Calculated properties

Crystal, Symmetry, System, Method, Remark, Result
baddeleyite-type NbON, -, "cobalt substituting for niobium, chemical potential limit: equilibrium with host decomposition phases", r²SCAN with HSE06 band edges, further charges may be stable, formation energy with Fermi level at valence band top (charge +2) 5.37 eV; formation energy with Fermi level at valence band top (charge +1) 5.20 eV; formation energy with Fermi level at valence band top (charge 0) 5.87 eV; formation energy with Fermi level at valence band top (charge -1) 7.07 eV; formation energy with Fermi level at valence band top (charge -2) 8.46 eV; formation energy with Fermi level at valence band top (charge -3) 10.38 eV
rhombohedral Y2(CN2)3, No. 167, "yttrium self-interstitial, chemical potential limit: equilibrium with host decomposition phases", r²SCAN with HSE06 band edges, -, formation energy with Fermi level at valence band top (charge +1) -0.56 eV
Y2Se3, Fddd, "Mn on Y's site, site 16g at 0.12 0.12 0.04, in the growth that favours it most", r²SCAN+rVV10 with HSE06 band edges, -, formation energy with Fermi level at valence band top (charge +1) 0.40 eV; formation energy with Fermi level at valence band top (charge 0) 0.83 eV
Ga3AlP4, P-43m, "interstitial Ga, in the growth that favours it most", r²SCAN with HSE06 band edges, further charges may be stable, formation energy with Fermi level at valence band top (charge +3) 0.66 eV